Calculations on monoclinic NaLi2V3O6 (Cm, monoclinic) (at the lattice parameters of NaLi2Nb3O6) with DFT (PBEsol) (remark: without LO-TO splitting) yield a highest Γ-point phonon frequency of 629 cm⁻¹. With hybrid DFT (HSE06), we obtain for Pd5Hf (Cmmm) a formation enthalpy of -0.78 eV/atom.